{"compound": "amorphous In-Ga-Zn oxide (In:Ga:Zn = 1:3:2)", "system": "Ga atom (bonded to 5 O; 3.72 Å from the defect) at an O vacancy (charge 0; the missing O was bonded to 2 Ga and 2 Zn; nearest metals Zn at 1.5 Å, Ga at 1.5 Å, Zn at 2.3 Å, Ga at 2.3 Å and Ga at 3.5 Å)", "method": "DFT (r2SCAN)", "remark": "such values missed their lab check; a learned potential made the glass", "⁷¹Ga QCC (C_Q) [MHz]": -16.5, "EFG asymmetry parameter η": 0.18}
{"compound": "freestanding ZrO2 membrane with (111) faces and 5 cation layers, derived from the polar oIII polymorph (Pca2_1)", "system": "polar axis: c, surface substitution: one O by 2 F, substitutions per face: 4, cell area: 46 Å²", "method": "r²SCAN+rVV10", "remark": "not checked against measurements; includes the effect of the field from its faces' net charge", "excess normal force per unit width per face along the 7.17 Å cell edge (positive in tension) [N/m]": -0.31, "surface excess stress per side of the slab, at right angles to the 7.17 Å cell axis (negative if compressive) [N/m]": 0.30, "magnitude of the shear component of the excess stress per face along the 7.17 Å axis [N/m]": 0.32}